{"formula": "Re at the Σ11 (113)[1-10] symmetric tilt grain boundary in bcc Mo", "case": "substituting on the most open Mo site, one solute atom per 0.99 nm²", "xc": "DFT-r2SCAN", "remark": "this method missed its lab check", "impurity segregation energy with respect to the substitutional position in bulk Mo (negative = attractive) [eV]": 0.28}